Compound; System; Method; Remark; ⟨d_NN⟩ around F [Å]; Shortest F nearest-neighbor distance [Å]; Longest bond length around F [Å]; off-site displacement of the fluorine atom [Å]; Average bond length of the replaced host atom before doping [Å]
SnO2 (space group P42/mnm) with 1.56% of the O atoms replaced by F (8.6×10²⁰ cm⁻³); periodic array of neutral dopants, at the undoped r2SCAN lattice, site symmetry mm2; r²SCAN; not checked against measurements; 2.199; 2.176; 2.210; 0.02; 2.064